{"compound": "Se4 V3", "space_group": "C2/m, monoclinic", "system": "(0 1 0)-oriented surface, 6.7 Å film", "method": "r²SCAN", "remark": "not the ground state; doubtful", "ionization potential (IP) [eV]": 5.07}